K10N3I (P-6m2), uniaxial strain ε = +3.6% along [0001]; CHGNet 0.3.0+D3(BJ) (machine-learned potential); ΔE vs. the undeformed cell 2.877 meV/atom; uniaxial stress (+ tensile, − compressive) 0.735 GPa
HfTi2IrSi4 (Pm), +2.4% biaxial strain in the (001) plane; MACE-MPA-0 (machine-learned potential); ΔE vs. the undeformed cell 9.067 meV/atom; mean in-plane normal stress in the tension-positive convention 3.910 GPa
Cu3BiS3 (R-3), under biaxial strain of +1.6% in the (0001) plane; PET-OMAD-S+D3(BJ) (machine-learned potential); ΔE vs. the undeformed cell 3.514 meV/atom; mean in-plane normal stress in the tension-positive convention 2.032 GPa
GeSi3O8 (Immm), +6.75% shear strain between [010] and [100]; PET-OMat-S (machine-learned potential); ΔE vs. the undeformed cell 25.94 meV/atom; τ 14.55 GPa
W4GeSi7 (Pm), sheared by +5.4% between the [100] and [010] axes; PET-OMat-S (machine-learned potential); ΔE vs. the undeformed cell 18.64 meV/atom; τ 7.987 GPa
theta-Al2O3, under biaxial strain of +1% in the (001) plane; GGA-PBE; ΔE vs. the undeformed cell 2.330 meV/atom; mean in-plane normal stress in the tension-positive convention 3.846 GPa
Ag2ClBr (Imma), under biaxial strain of +3.6% in the (001) plane; GGA-PBE; ΔE vs. the undeformed cell 6.140 meV/atom; mean in-plane normal stress in the tension-positive convention 1.271 GPa
Ca3AsSb (Pmm2), under biaxial strain of -1% in the (001) plane; PET-OMAD-S (machine-learned potential); ΔE vs. the undeformed cell 1.429 meV/atom; mean in-plane normal stress in the tension-positive convention -0.675 GPa
GeSi5 (P3m1), under biaxial strain of -2% in the (0001) plane; GFN1-xTB (tight binding); ΔE vs. the undeformed cell 10.51 meV/atom; mean in-plane normal stress in the tension-positive convention -3.878 GPa
Cu2MnGaTe4 (I-4), -0.8% biaxial strain in the (001) plane; PET-OMat-S (machine-learned potential); ΔE vs. the undeformed cell 0.467 meV/atom; mean in-plane normal stress in the tension-positive convention -0.331 GPa
2H-WSe2, uniaxial strain ε = -1.6% along [1-100]; PBE+D3(BJ); ΔE vs. the undeformed cell 3.316 meV/atom; uniaxial stress (+ tensile, − compressive) -3.259 GPa
TiZrN2 (P4/mmm), [001] axis strained by -1.5%, remaining dimensions unchanged; MACE-MPA-0 (machine-learned potential); ΔE vs. the undeformed cell 3.952 meV/atom; uniaxial stress (+ tensile, − compressive) -7.842 GPa